compound & system & method & remark & core-level Al 2p3/2 binding energy (from the vacuum level of the adsorbate-free surface, calibrated to one measured line) [eV] \\
\hline
bare, unpassivated (0001) surface of the α polymorph of Al$_{2}$O$_{3}$ & surface Al atom (bonded to 3 O, and to O of the adsorbate; 0.3 Å above the adsorbate-free surface's top heavy atom) beside intact adsorbed acetone, adsorbate coverage of 0.73 per nm² & PBEsol ΔSCF on r2SCAN+rVV10 geometries & its calibration, in a metal, may not carry over & 78.37 \\